Simulation summary

Q: What does r2SCAN give for neutral ruthenium on the iron site in La2RuFeSi4 (Amm2, no. 38) (32-atom host supercell)?
A: The density of electronic states g(E) within roughly 0.4 eV on either side of the Fermi level is 0.503 states/eV per atom.

Task: estimate the TM result for TaPt8 (I4/mmm, no. 139).
Answer: density of electronic states g(E) within roughly 0.4 eV on either side of the Fermi level 0.785 states/eV per atom